First-principles data

Task: estimate the r2SCAN result for interstitial H near the HfO₂/GaN(0001) interface (at 4.6 Å from interface 2 into amorphous HfO₂ (GaN (0001̄), N face, against HfO₂), q = +1: bonded to 1 O, q = -1: bonded to 3 Hf, EF at the VBM of GaN, relative to the isolated H₂ molecule) (remark: one site in one model; the H stays a proton, with its electrons on the stack's own atoms; not checked against measurements).
Answer: formation energy (charge 0) 1.47 eV

Q: What does rev-vdW-DF2 give for CH2C(O)CHC(CH)O adsorbed on Al/Ru-terminated RuAl(110) (remark: this method missed its lab check)?
A: The formation energy (against CH4(g), H2O(g) and H2(g)) is 4.80 eV.

Task: estimate the r2SCAN+rVV10//rev-vdW-DF2 result for Mo(N(CH3)2)3 adsorbed on Mo(321) precovered with 13.2 O per nm² (1.67 nm² cell) (remark: the same calculation in rev-vdW-DF2 missed its lab check on clean surfaces; the layer has a lower arrangement that the search missed).
Answer: formation energy (against Mo(s), CH4(g), NH3(g) and H2(g)) 3.56 eV

Task: estimate the HSE06 result for interstitial F in a-InGaZnO₄ at a reduced density of 5.24 g/cm³ (site where it relaxes to a fluoride ion in charge state -1, F coordinated to two In atoms at 2.16 and 2.18 Å, EF at the CBM, relative to ½F₂) (remark: a learned potential made the glass; not checked against measurements; one site in one model).
Answer: formation energy (charge -1) -3.34 eV

Task: estimate the rev-vdW-DF2 result for cyclo[CCCHCCH(O)CH] adsorbed on Ir(100) (remark: this method missed its lab check).
Answer: formation energy (against H2O(g), CH4(g) and H2(g)) 7.50 eV

Task: estimate the HSE06 result for H_i near the HfO₂/InP(001) interface with In termination (1.3 Å into the InP from interface 2, the lower cation-terminated (001) face of InP against HfO2, bonded to 1 O at charge +1, bonded to 1 Hf + 1 In at charge -1, Fermi level at the VBM of InP, against H2 molecules) (remark: one site in one model; not checked against measurements).
Answer: formation energy (charge 0) 1.70 eV

Task: estimate the HISS result for C_i near the nitrided SiO₂/4H-SiC(112̄0) interface (0.9 Å into the 4H-SiC from interface 2, bonded to 1 C + 2 Si at charge +2, bonded to 4 Si at charge -2, Fermi level at the VBM of 4H-SiC, against graphite) (remark: one site in one model; its depth differs with its charge; not checked against measurements).
Answer: formation energy (charge +2) 3.64 eV

Q: What does rev-vdW-DF2 give for HfCpCl adsorbed on Hf/N-terminated HfN(100) (remark: this method missed its lab check)?
A: The formation energy (against Hf(s), CH4(g), HCl(g) and H2(g)) is 1.95 eV.

Q: What does HISS give for N substituting for O near the interface of Al₂O₃ on Al₀.₂₅Ga₀.₇₅N(0001) (1.0 Å into the amorphous Al2O3 from interface 1, the Ga face, (0001), of Al0.25Ga0.75N against Al2O3, at a site bonded to 2 Al + 1 Ga, Fermi level at the VBM of Al0.25Ga0.75N, against N2 molecules and O2 molecules) (remark: one site in one model; a nearby site is lower; a lower state of another sort isn't counted; includes a wider rearrangement of the stack; not converged with the cell's size; not checked against measurements)?
A: The formation energy (charge +3) is 0.55 eV.

Task: estimate the rev-vdW-DF2 result for the SiHOCH(CH₃)₂ adsorbate on the Si/Ti-terminated Ti₅Si₃(0001) facet (remark: this method missed its lab check; the program warned about an electronic state).
Answer: formation energy (against CH4(g), H2O(g), SiH4(g) and H2(g)) -0.63 eV

Task: estimate the r2SCAN+rVV10//rev-vdW-DF2 result for CH₂* on Si-terminated NbSi₂(101̄2) precovered by CH₃* at 7.8 nm⁻² (simulation cell of 1.53 nm² in the surface plane) (remark: the same calculation in rev-vdW-DF2 missed its lab check on clean surfaces; the surface itself rearranges; an adsorbed state may be short-lived; may include a further rebuilding of the surface).
Answer: formation energy (against CH4(g) and H2(g)) 1.23 eV and change in adsorption energy from the clean surface (positive if weaker) 0.80 eV

Q: What does HSE06 give for Ga_Al defect near the interface between amorphous Al₂O₃ and the amorphous InGaZn₄O₇ beneath it (1.8 Å into the amorphous Al2O3 from interface 2, at a site bonded to 5 O, Fermi level at the VBM of amorphous InGaZn4O7, against α-Ga and fcc Al) (remark: one site in one model; a hybrid's energy for a metal is a doubtful reference; not checked against measurements)?
A: The formation energy (charge 0) is 2.94 eV.

Task: estimate the r2SCAN result for N on O's site near the interface of amorphous SiO2 on amorphous InGaZnO4 (6.5 Å into the amorphous InGaZnO4 from interface 1, at a site bonded to 1 Ga + 1 In + 1 Zn, Fermi level at the VBM of amorphous InGaZnO4, against N2 molecules and O2 molecules) (remark: one site in one model; not checked against measurements).
Answer: formation energy (charge +2) 2.11 eV, formation energy (charge 0) 4.61 eV and formation energy (charge -1) 5.53 eV

Task: estimate the r2SCAN result for V_O near the SiO₂/relaxed Si₀.₂₅Ge₀.₇₅(001) interface (site with bonds to 2 Si in the amorphous SiO₂ layer, 3.1 Å from interface 1, EF at the top of the Si₀.₂₅Ge₀.₇₅ valence band, with respect to O₂ molecules) (remark: one site in one model; not checked against measurements).
Answer: formation energy (charge 0) 5.77 eV

Task: estimate the optB88-vdW//rev-vdW-DF2 result for SiCH3 adsorbed on Si-terminated TaSi2(10-12) precovered with 11.8 Si per nm² (1.53 nm² cell) (remark: the same calculation in rev-vdW-DF2 missed its lab check on clean surfaces; the surface itself rearranges).
Answer: formation energy (against CH4(g), SiH4(g) and H2(g)) -0.11 eV and change in adsorption energy from the clean surface (positive if weaker) 0.31 eV

Task: estimate the rev-vdW-DF2 result for NH₂ adsorbed on the MeCp-precovered Rh(211) surface (1.7 MeCp/nm²) (simulation cell of 1.78 nm² in the surface plane) (remark: this method missed its lab check on clean surfaces; the layer has a lower arrangement that the search missed).
Answer: formation energy (against NH3(g) and H2(g)) -0.92 eV

Task: estimate the r2SCAN+rVV10//rev-vdW-DF2 result for CHCHNH₂ adsorbed on the Al-terminated NiAl(100) surface (remark: the same calculation in rev-vdW-DF2 missed its lab check).
Answer: formation energy (against CH4(g), NH3(g) and H2(g)) 0.67 eV

Q: What does RPBE//rev-vdW-DF2 give for atomic H adsorbed on Si-terminated C54-TiSi2(111) precovered with 6.6 I per nm² (simulation cell of 1.36 nm² in the surface plane) (remark: the same calculation in rev-vdW-DF2 missed its lab check on clean surfaces; the surface itself rearranges)?
A: The formation energy (against H2(g)) is 0.20 eV and the change in adsorption energy from the clean surface (positive if weaker) is 0.33 eV.

Task: estimate the rev-vdW-DF2 result for SiH3 adsorbed on Si-terminated NiSi2(111) precovered with 15.6 Ni per nm² (1.15 nm² cell) (remark: this method missed its lab check on clean surfaces).
Answer: formation energy (against SiH4(g) and H2(g)) -1.77 eV and change in adsorption energy from the clean surface (positive if weaker) -1.12 eV

Task: estimate the RPBE//rev-vdW-DF2 result for Ta(NH3)Cp2 adsorbed on N-terminated ε-TaN(10-11) (remark: the same calculation in rev-vdW-DF2 missed its lab check).
Answer: formation energy (against Ta(s), CH4(g), NH3(g) and H2(g)) 11.88 eV

Q: What does HSE06 give for near-interfacial V_O in an amorphous ZrO₂/SiO₂ bilayer, both layers amorphous (a-SiO₂ side, 0.3 Å from interface 2, local coordination 1 Si + 2 Zr, Fermi level at the valence band maximum of a-ZrO₂, O₂ molecule reference) (remark: one site in one model; includes a wider rearrangement of the stack; not checked against measurements)?
A: The formation energy (charge +2) is -2.67 eV.

Task: estimate the r2SCAN result for interstitial oxygen near the SiO₂-on-Si₀.₇₅Ge₀.₂₅(001) interface, Si₀.₇₅Ge₀.₂₅ strained to Si (1.9 Å into the amorphous SiO2 from interface 1, bonded to 1 Ge + 2 Si at charge +1, bonded to 2 Si at charge -2, Fermi level at the VBM of Si0.75Ge0.25, against O2 molecules) (remark: one site in one model; not checked against measurements).
Answer: formation energy (charge 0) -4.41 eV and formation energy (charge -1) -2.66 eV

Task: estimate the rev-vdW-DF2 result for adsorbed CNH₂ on the Mo–Si-terminated t-MoSi₂(110) surface (t = tetragonal) (remark: this method missed its lab check).
Answer: formation energy (against CH4(g), NH3(g) and H2(g)) 0.77 eV

Q: What does r2SCAN+rVV10//rev-vdW-DF2 give for NH₂(ads) on (Al,Co)-terminated CoAl(110) with AlCl(ads) already present at 6.6 nm⁻² (simulation cell of 0.91 nm² in the surface plane) (remark: the same calculation in rev-vdW-DF2 missed its lab check on clean surfaces; the slab's lower magnetic state isn't used)?
A: The formation energy (against NH3(g) and H2(g)) is -0.51 eV and the change in adsorption energy from the clean surface (positive if weaker) is 0.22 eV.